According to r2SCAN on r2SCAN+rVV10 geometries, a C atom (bonded to 3 H and N; one of 10 alike) of intact adsorbed Ta(NMe2)5 on clean (100)-oriented TiN surface (coverage 0.86 per nm²) has a C Bader charge (ground state) of 0.30 e and an initial-state ΔBE(C 1s) range across like atoms (max − min) of 0.60 eV.
At the r2SCAN on r2SCAN+rVV10 geometries level, a C atom (bonded to 3 H and C) of intact adsorbed butanal on am-HfO2 with a surface OH concentration of 6.7 per nm² (coverage 0.84 per nm²) (remark: one small patch, and a learned potential made the glass; a bond of the surface opens) shows a C Bader charge (ground state) of -0.01 e, a net Bader charge of the core-ionized carbon atom, core-hole charge included of -1.11 e and an extra electrons in the adsorbate's Bader volumes with the core hole relative to the ground state (overestimate of charge transfer) of 0.10.